First-principles data

r2SCAN gives CaPbTeBr2 in P2/m (remark: doubtful: it includes the strain energy of another functional's geometry) an excess enthalpy over a mechanical mixture of R-3m Pb2TeBr2 and R-3m Ca2TeBr2 of -4.857 meV/atom.